Co2FeAl (Fm-3m); r²SCAN; 532 nm reflectivity contrast between light polarizations: 0 points